DFT results

[PET-OMATPES, in a cluster expansion on structures that the potential relaxed and DFT didn't] Al1 Co3 Ni1 Si3 [R3, rhombohedral], pair: Co Ni: E_ord (MLIP-CE) = -4 meV atom⁻¹